Crystal; System; Functional; Spin-squared expectation value ⟨S²⟩ at 0.35 Å; Spin-squared expectation value ⟨S²⟩ at 0.4 Å; Spin-squared expectation value ⟨S²⟩ at 0.45 Å; Spin-squared expectation value ⟨S²⟩ at 0.5 Å; Spin-squared expectation value ⟨S²⟩ at 0.6 Å; Spin-squared expectation value ⟨S²⟩ at 0.7 Å
Li–Ru pair (neutral atoms, isolated); lowest electronic state found, spin-unrestricted; scalar-relativistic r²SCAN; 0.75; 0.75; 0.75; 0.75; 0.75; 0.75